* Al2TiO5 (space group Cc), temperature: 300: HSE06 largest eigenvalue of the κ_l tensor at 300 K (HSE06 + BTE) 11.57 W m⁻¹ K⁻¹, average isotopically pure lattice thermal conductivity at 300 K (BTE, HSE06) 11.13 W m⁻¹ K⁻¹, relative contribution of four-phonon processes to the scattering of heat-carrying modes at 300 K, from the Boltzmann transport equation with HSE06 5.2 %, κ-weighted median phonon MFP (HSE06, BTE, 300 K) 45.3 nm, 300 K lattice thermal conductivity (LTC) along a from the Peierls–Boltzmann equation using HSE06 10.77 W m⁻¹ K⁻¹, κ_L along b at 300 K (BTE, HSE06) 11.23 W m⁻¹ K⁻¹ [measured: Al2TiO5 (tialite, Cmcm): thermal conductivity 2 W/(m K) (ceramic, sintered at 1500 C, density only 2.9-3.0 g/cm3)]
* TiGeCl6(2-1-16) surface (space group R3): r2SCAN+rVV10 surface energy γ 0.21 J/m^2